Calculated properties

Within DFT (LDA), AgCuInSe₄Tl (space group I-4) is found to have a ΔEf of -0.3 eV atom⁻¹.
Within optB88-vdW, Au₈HfScZn₂ (space group P-1) (remark: doubtful: it includes the strain energy of another functional's geometry) is found to have a HfAu₄Zn–ScAu₄Zn mixing energy (C2/m endmembers as reference) of -3.298 meV per atom.